DFT results

At the HSE06 ΔSCF on r2SCAN geometries level, amorphous InGaZnO4 (defect-free, quenched sample 4) (remark: such values missed their lab check; a learned potential made the glass) shows a change in the mean O 1s − In 3d binding energy difference relative to crystalline In2O3 of 0.20 eV, a change in the site-averaged binding-energy spacing ΔEB(O 1s − Ga 2p) on going from crystalline β-Ga2O3 to the sample of -0.23 eV and a change in the mean O 1s − Zn 2p binding energy difference relative to crystalline ZnO of -0.41 eV.